[hybrid DFT (HSE06)] monoclinic ZrO2 in P2_1/c, Ta_Zr–Cl_O pair, charge 0, spin 1, on the O site with 3 Zr at a mean 2.09 Å, about C1 symmetry, nucleus: Cl with 1 Ta at 2.36 Å, 2 Zr at 2.44 to 2.61 Å and 3 O at 2.65 to 2.71 Å, part of the defect, 2.36 Å from the atom with the most spin (remark: the sign means little, as η is near 1): ³⁵Cl nuclear quadrupole coupling constant e²qQ/h = 11.4 MHz, electric field gradient asymmetry parameter = 0.96